The (H_i + V_O) complex in ferroelectric orthorhombic hafnia (charge -1, at a 4-fold site of O, C1 symmetry) was studied in HSE06 at r2SCAN's lattice, where its mean H–Hf distance (defect H to 2 Hf neighbours) equals 1.949 Å.